Calculated properties

Zr3Ga2 on H-terminated diamond(001)
functional: r²SCAN
interface energy: 1.97 J/m²

TaSi₂ on Si(111), with Se segregated at the interface
functional: r²SCAN
interface energy: 1.58 J/m²

V₃Pt on Ge(110)
functional: r²SCAN
interface energy: 0.86 J/m²

ZrPd₃ on InP(001)
functional: r²SCAN
interface energy: 0.85 J/m²

Zr on 4H-SiC(0001)
functional: r²SCAN
interface energy: -0.12 J/m²

Zr₅Pb₃ on SiGe(001)
functional: r²SCAN
interface energy: -0.26 J/m²

YGe on H-terminated diamond(001)
functional: r²SCAN
interface energy: 1.07 J/m²

ScAs on InAlP₂(110)
functional: r²SCAN
interface energy: 0.71 J/m²

Rh₂Sn on Si(111)
functional: r²SCAN
interface energy: -1.01 J/m²

ZrC on Ga₂AsP(001)
functional: r²SCAN
interface energy: 0.04 J/m²

RhO₂ on 4H-SiC(0001̄)
functional: r²SCAN
interface energy: -4.27 J/m²

CoSi₂ on Si(001), with Li segregated at the interface
functional: r²SCAN
interface energy: 0.99 J/m²

PdGa on CdSe(0001)
functional: r²SCAN
interface energy: 0.98 J/m²

Li on InGaP2(001)
functional: r²SCAN
interface energy: -2.30 J/m²

HfSi on Si(001), with segregated Au
functional: r²SCAN
interface energy: 1.58 J/m²

TiAl on AlGaAs₂(110)
functional: r²SCAN
interface energy: 0.01 J/m²

ZrB₁₂ on GaN(0001̄)
functional: r²SCAN
interface energy: 0.50 J/m²

WSi₂ on BeTe(001)
functional: r²SCAN
interface energy: 2.45 J/m²

RuSb on 3C-SiC(001)
functional: r²SCAN
interface energy: 1.53 J/m²

CoAl on GaN(101̄0)
functional: r²SCAN
interface energy: 2.03 J/m²

LaTe on InP(110)
functional: r²SCAN
interface energy: 0.10 J/m²

VNi₂Ga on ZnSe(001)
functional: r²SCAN
interface energy: 0.62 J/m²

MoPt2Si3 on 3C-SiC(001)
functional: r²SCAN
interface energy: 1.01 J/m²

HfSn on Ga₂AsP(001)
functional: r²SCAN
interface energy: 0.41 J/m²